When BaCa4Zn (P4/mmm) is calculated with r²SCAN, the Im ε_inter at ħω = 3 eV is 3.6 and the Im ε_inter at ħω = 5 eV is 2.9.

When Cs2CrTe3O12 (R-3m) is calculated with r²SCAN, the Bader partial charge averaged over Cs sites is 0.91 e, the Bader partial charge averaged over Cr sites is 2.15 e, the Bader partial charge averaged over Te sites is 3.48 e and the Bader partial charge averaged over O sites is -1.20 e.

We ran r²SCAN+rVV10 on Ca4NSbTe (Cmcm) and found that its hole eff. mass (c direction) is 0.31 m₀, its hole effective mass along a is 0.53 m₀ and its effective mass of holes in the b direction is 0.61 m₀.

When La6Sb2Se3Si (C2/m) is calculated with r²SCAN+rVV10, the mean Bader basin volume V_Bader of La is 24.0 Å3, the mean Bader basin volume V_Bader of Si is 37.2 Å3, the mean Bader basin volume V_Bader of Sb is 42.1 Å3 and the mean Bader basin volume V_Bader of Se is 35.0 Å3.

When YNi4ZnSn2 (R-3m) is calculated with r²SCAN, the G is 41.7 GPa, the elastic modulus is 112 GPa, the Poisson's ratio (μ) is 0.34, the density is 8.21 g/cm³, the inverse volume compressibility is 112 GPa and the A_U is 0.45.

When V5Co (Cmmm) is calculated with r²SCAN, the saturation magnetization is 0.037 T and the spin polarization ratio at the Fermi level is 27 %.

When As2Ca2Ge (Cmc21) is calculated with r²SCAN, the electron effective mass is 0.34 m₀.

We ran r²SCAN on CoPt2Sn4 (R-3m) and found that its 5p-projected electron count per Sn site in the occupied bands is 2.6 and its occupied Sn 5p band centre relative to E_F is -3.77 eV.

We ran r²SCAN+U on CoCrO6Te (P-31c) and found that its absolute value of eQV_zz/h at the oxygen nucleus is 5.48 MHz and its frequency of the uppermost O NQR line is 1.48 MHz.

When NbO5Ta (Cc) is calculated with r²SCAN, the elastic tensor component C44 is 34.2 GPa, the elastic tensor component C55 is 50.7 GPa, the elastic tensor component C66 is 52.5 GPa, the elastic tensor component C15 is 37.3 GPa, the elastic tensor component C25 is 26.5 GPa and the elastic tensor component C35 is 34.8 GPa.

We ran r²SCAN on EuH6IrNa (F-43m) and found that its mean Bader basin volume V_Bader of Na is 9.1 Å3, its mean Bader basin volume V_Bader of Eu is 19.6 Å3, its mean Bader basin volume V_Bader of Ir is 19.4 Å3 and its mean Bader basin volume V_Bader of H is 8.6 Å3.

When RaNi2F6 (P-31m) is calculated with r²SCAN+U, the splitting between the top valence band and the next same-spin band is 0.02 eV.

We ran r²SCAN on GeRh2Ta (I4/mmm) and found that its ρλ along the worst axis is 13.4 ×10⁻¹⁶ Ω m².

When B4V3 (Immm) is calculated with r²SCAN, the free-carrier plasma energy without interband screening is 4.96 eV, the minimum unscreened plasma energy over polarizations is 4.72 eV, the energy of the lowest-lying plasmon is 10.50 eV, the total solar absorptance of an opaque surface is 43 %, the visible transmittance T_vis at a film thickness of 10 nm is 21 % and the bandwidth of hyperbolic dispersion is 0.00 eV.

When CuI2Li (I-42d) is calculated with r²SCAN+rVV10, the ab-plane hole mass is 1.7 m₀ and the hole eff. mass (c direction) is 1.4 m₀.

We ran HSE06 on double perovskite Ba2MgO6U and found that its calculated electronic band gap is 3.94 eV.